We ran ωB97M-V//r²SCAN+rVV10 on tetrakis(dimethylamido)titanium adsorbed on a full inhibitor layer of acetic acid (bound by AcOH + OH* → C2H3O2* + H2O; 3.4 per nm²), less one molecule per cell, on amorphous SiO2 with 4.1 OH per nm² (1.45 nm² cell) (remark: not checked against measurements; one patch of a glass that a learned potential made; the slab has a lower form) and found that its molecular adsorption energy (negative if bound) is -0.88 eV. We ran r²SCAN+rVV10 on one Au atom on suspended single-layer 1H-WS2 with a pair of neighbouring V_S in the upper face (as-landed position, atom supplied from below) and found that its Bader charge of Au is -0.06 e, its Hirshfeld moment of Au is 0.58 μB, its net spin moment is 1 μB and its shortest Au-S distance is 2.31 Å. We ran HISS + one-dimensional multiphonon theory with HSE06 coupling on the N interstitial paired with substitutional Sb in diamond cubic Si (Fd-3m) (spin state with total moment 0 μB for defect charge +2 and 1 μB for defect charge +1) (remark: such values missed their lab check badly, and real capture can be far faster) and found that its direct multiphonon capture cross-section at 300 K (hole capture at charge +1) is 1e-16 cm². When CH3 on fluorinated m-HfO2(-111), surface F density 18.3 × 10¹⁴ cm⁻² (undissociated, 0.76 molecules/nm²) is calculated with r²SCAN+rVV10 (remark: the surface is metastable, as it has a lower form), the shortest bond from adsorbate C to surface Hf is 3.18 Å and the largest change in C-H bond length on adsorption is 0.004 Å. We ran DFT-r2SCAN on a Ga atom (bonded to 4 O; 3.75 Å from the defect) at an O vacancy (charge +2; the missing O was bonded to 2 In and 1 Ga; nearest metals In at 2.3 Å, Ga at 2.9 Å, In at 3.0 Å, Ga at 3.7 Å and Ga at 3.8 Å) in amorphous-phase InGaZnO4 (remark: not checked against measurements; a learned potential made the glass; without the cell's charged background, about 0.2 eV higher per unit of positive charge; with the core hole its sign may differ) and found that its initial-state Ga 1s binding-energy shift (relative to its element's mean in the defect-free film) is -0.36 eV and its initial-state Ga 1s binding-energy shift (relative to the same atom without the defect) is 0.09 eV. When the reaction Ru(Me-amd)* → Ru(CH3NC(CH3)NCH2)* + H* on Ru(10-15) (Me-amd: N,N'-dimethylacetamidinate) is calculated with optB88-vdW//rev-vdW-DF2 (remark: the same calculation in rev-vdW-DF2 missed its lab check), the activation barrier from the adsorbed reactant is 0.65 eV. We ran transition-state theory on optB88-vdW//r²SCAN+rVV10 on the reaction CHO2* → CHO* + O* at a full inhibitor layer of HCOOH (bound by HCOOH → CHO2* + ½ H2; 7.2 per nm²) on bare Mo(110) (1.54 nm² cell) (remark: r2SCAN+rVV10 missed its lab check on layers' densities and losses; the product can fall back, so it assumes a further step that takes 1 s; the products may lie far above their lowest places; with estimated vibrations) and found that its log10 of the net rate per site in s⁻¹, ignoring competing reactions (150 °C) is -18.0, its log10 of the net rate per site in s⁻¹, ignoring competing reactions (250 °C) is -14.6, its log10 of the net rate per site in s⁻¹, ignoring competing reactions (350 °C) is -12.3 and its log10 of the net rate per site in s⁻¹, ignoring competing reactions (450 °C) is -10.7. We ran PBE0-D3(BJ)//ωB97X-D3(BJ) on the removal of one hydrogen atom from an isolated ZrHCl molecule to leave ZrCl (remark: not checked against measurements; a ground state's spin is unsure) and found that its bond dissociation energy at 0 K is 2.95 eV. We ran B3LYP-D4/C-PCM with no outer waters on [CeF4(H2O)4] (solvent: water) (dodecahedral, S = 0) and found that its highest harmonic wavenumber is 3839 cm-1. We ran harmonic transition-state theory on optB88-vdW//rev-vdW-DF2 on the surface dissociation step AlHI2* + * → AlI2* + H* on Al/Ir-terminated IrAl(110) (remark: the same calculation in rev-vdW-DF2 missed its lab check on barriers; a bond is so stretched that an adsorbate may be little more than its pieces) and found that its log10 of the forward rate constant in s⁻¹ (200 °C) is 11.4, its log10 of the forward rate constant in s⁻¹ (300 °C) is 11.8 and its log10 of the forward rate constant in s⁻¹ (400 °C) is 12.0. We ran rev-vdW-DF2 on Zn(C2H5)2(a) → Zn(C2H5)(a) + C2H5(a) on chlorine-precovered rhodium (111) at 6.0 Cl nm⁻² (lateral cell area: 1.01 nm²) (remark: this method missed its lab check on clean surfaces' barriers; any barrier to entering the layer is left out) and found that its energy of the transition state relative to the gas-phase reactant is -0.70 eV. We ran r²SCAN+rVV10 on a superlattice of alternating rutile TiO2 and ZrO2 layers in the (100) orientation (1 and 1 cation planes in turn, stress-free, space group Cmc21, the ideal rutile cell's axes) (remark: this method missed its lab check; the cell is polar, so this may be a frozen ferroelectric's response; undoped rutile TiO2 comes out much too soft) and found that its soft-mode frequency along a is 185 cm-1, its soft-mode frequency along b is 185 cm-1, its soft-mode frequency along c is 42 cm-1, its soft-mode share of the ionic permittivity along a is 0.41, its soft-mode share of the ionic permittivity along b is 0.41 and its soft-mode share of the ionic permittivity along c is 0.31.